When SrPtTeO6 (P312) (under biaxial strain of -4.5% in the (0001) plane) is calculated with MACE-MPA-0 (machine-learned potential), the volume is 14.1 Å³ per atom.
When RbPSSe2 (Immm) is calculated with PET-OMAD-S (machine-learned potential), the bulk modulus is 10 GPa.
We ran r2SCAN+D3(BJ)-ATM on Mg5S4Te (I-4m2) (under biaxial strain of +1% in the (001) plane) and found that its lowest optical phonon at the zone centre (negative if imaginary) is 54.94 cm⁻¹, its mean electronic relative permittivity is 4.095, its long-wavelength refractive index (mean over directions) is 2.024 and its birefringence (extraordinary less ordinary index) is -0.005.
We ran DFT-r2SCAN on CoNiAg (I4mm) and found that its lowest optical phonon at the zone centre (negative if imaginary) is 112.7 cm⁻¹.
We ran DFT-PBEsol on HfTe (P-6m2) and found that its volume is 22.7 Å³ per atom.
We ran DFT-HSE06 on Nb6C3N2 (C2/m) and found that its energy of formation is -0.90 eV per atom.
When Cs2K2OCl2 (I4/mmm) is calculated with SCAN, the volume is 32.8 Å³ per atom.
When Y3NiAl3Ge2 (P-62m) is calculated with DFT-PBEsol, the resistivity at 300 K is 41.1 μΩ cm.
When NaH2SI (Pmma) is calculated with mBEEF, the mean electron mass is 0.40 electron masses.
When Mg2Cd3Se5 (R-3m) (+1.8% shear, axes [1-100] and [11-20]) is calculated with DD-r2SCANH, the calculated band gap is 1.43 eV.
We ran DFT-PBEsol on Na2BF5 (I41/amd) and found that its shear modulus (Hill average) is 15.80 GPa, its Young's modulus (Hill average) is 40.27 GPa, its elastic constant C11 is 47.65 GPa, its elastic constant C12 is 16.47 GPa, its elastic constant C13 is 22.94 GPa and its elastic constant C33 is 48.41 GPa.
When Sr4CdHgAs4 (Cm) (+0.5% biaxial strain in the (001) plane) is calculated with DFT-HSE06, the lattice constant a is 17.05 Å, the lattice constant b is 4.485 Å, the lattice constant c is 7.626 Å, the density is 5.487 g/cm³, the mean distance to the nearest neighbour is 2.890 Å and the shortest distance from Cd to its first shell of neighbours is 2.705 Å.
When AgBC4P3N (R3m) is calculated with DFT-r2SCAN (remark: doubtful), the mean electron mass is 1.92 electron masses.
We ran DFT-r2SCAN on Ga2Al3P3As2 (R3m) and found that its energy of formation is -0.61 eV per atom.
When Pd2AlIn3 (Pn-3m) is calculated with TPSS (remark: doubtful: it includes the strain energy of another functional's geometry), the energy of formation is -0.33 eV per atom.
When Hf2RuRh (Fm-3m) is calculated with DFT-HSE06 (remark: without LO-TO splitting), the top optical phonon is 169 cm⁻¹.